Computed values

CH3-capped (101) facet of SiO2 in the α-cristobalite phase with 4.9 Si–CH3 bonds per nm², O atom (in C5H8O2; bonded to C, and to Si of the surface; accepting an H bond from O) of reacted acetylacetone (enol) (turned into C6H11O2 (with CH3 from the slab, on Si)), coverage 0.61 per nm²; PBEsol ΔSCF on r2SCAN+rVV10 geometries (remark: not checked against measurements; other products may be lower); O 1s BE shift (ref. C-bonded O in Hacac gas) -0.47 eV
non-crystalline InGaZnO4 formed by cooling at 270 kelvin per picosecond, O atom (of a hydroxyl; neighbours Ga at 1.95 Å (which has 4 O), In at 2.29 Å (6 O); H at 0.974 Å; 0.97 Å from the defect) at interstitial H (charge -1; as a hydroxyl; nearest metals Ga at 2.4 Å, In at 2.5 Å, Zn at 2.6 Å, In at 2.7 Å and Zn at 2.7 Å); HSE06 ΔSCF on r2SCAN geometries (remark: a learned potential made the glass; it may ionize in a larger cell; metals trap two of the electrons, and in HSE06 such forms are almost never as stable as charge +1; includes a lasting rearrangement of the glass; without the cell's charged background, about 0.2 eV higher per unit of positive charge); core-electron binding energy shift ΔCEBE of O 1s from the O mean in the defect-free film 1.46 eV
In-Ga-Zn oxide (amorphous, 3:1:2 metal atomic ratio), O atom (neighbours Zn at 1.99 Å (which has 5 O), In at 2.06 Å (5 O), In at 2.19 Å (6 O); 2.74 Å from the defect) at interstitial H (charge -1; as H on metal; nearest metals Ga at 1.6 Å, In at 2.2 Å, Zn at 3.2 Å, Zn at 3.3 Å and Zn at 3.3 Å); LAK ΔSCF on r2SCAN geometries (remark: not checked against measurements; a learned potential made the glass; usually not the lowest form at this charge; without the cell's charged background, about 0.2 eV higher per unit of positive charge); core-electron binding energy shift ΔCEBE of O 1s from the O mean in the defect-free film -0.78 eV
In-Ga-Zn oxide (amorphous, 1:1:2 metal atomic ratio), O atom (neighbours Zn at 1.87 Å (which has 4 O), Zn at 1.92 Å (4 O), In at 2.12 Å (5 O); 3.22 Å from the defect) at an O vacancy (charge +2; the missing O was bonded to 1 In, 1 Ga and 2 Zn; nearest metals Zn at 2.4 Å, Zn at 2.4 Å, Ga at 2.6 Å, Zn at 3.3 Å and Ga at 3.4 Å); r2SCAN ΔSCF (remark: not checked against measurements; a learned potential made the glass; includes a lasting rearrangement of the glass; without the cell's charged background, about 0.2 eV higher per unit of positive charge); core-electron binding energy shift ΔCEBE of O 1s from the O mean in the defect-free film -0.94 eV
bare (110)-oriented molybdenum surface, O atom (bonded to C, and to 2 Mo of the surface) of intact adsorbed hexafluoroacetylacetone (enol), coverage 0.89 per nm²; PBEsol ΔSCF on r2SCAN+rVV10 geometries (remark: not checked against measurements); core-level O 1s binding-energy shift (relative to O bonded to C in gaseous Hhfac, after adding the adsorbate-free surface's work function) -2.61 eV
bare (111)-oriented iridium surface, O atom (in CO; bonded to C; one of 2 alike) of reacted Cr(CO)6 (split into C4CrO4 (on Ir) and 2 × CO (on Ir)), coverage 0.98 per nm²; PBEsol ΔSCF on r2SCAN+rVV10 geometries (remark: not checked against measurements; other products may be lower); O 1s XPS chemical shift referenced to O bonded to C in the free Cr(CO)6 molecule after addition of the adsorbate-free surface's work function -2.15 eV
SiO2 on (001) silicon (model 4), O atom (bonded to 2 Si at 1.64 Å with an angle of 130°; 3.6 Å from the defect's centre; 1.2 Å into the amorphous SiO2 from the interface) at a Si dangling bond (backed by three Si, a model of the Pb1 centre) (charge 0; spin moment 1 μB; 0.8 Å into the Si from the interface) in a stack; r2SCAN ΔSCF on HSE06 geometries (remark: atoms' shifts narrowly missed their lab check; one small model of the interface; the mean of any spin-split line); core-level shift (CLS) of O 1s from its mean binding energy inside the pristine (defect-free) amorphous SiO2 -0.68 eV
OH-terminated m-HfO2(-111) (terminal OH: 2.3 nm⁻², bridging OH: 2.3 nm⁻²), O atom (bonded to C and Si, and to Hf of the surface; one of 2 alike) of intact adsorbed Si(nPr)(OMe)3, coverage 0.76 per nm²; PBEsol ΔSCF on r2SCAN+rVV10 geometries (remark: not checked against measurements); core-level O 1s binding-energy shift (relative to O bonded to C and Si in gaseous Si(nPr)(OMe)3) -0.85 eV